First-principles data

Compound  Space group  Method  Remark  Enthalpy of mixing ΔH_mix from the Fm-3m end members InN and InAs [meV/atom]
cubic As3 In4 N1  Pm-3m  vdW-DF-C09  doubtful: it includes the strain energy of another functional's geometry  269.3
In4AsN3  Pm-3m  TPSS  doubtful: it includes the strain energy of another functional's geometry  392.2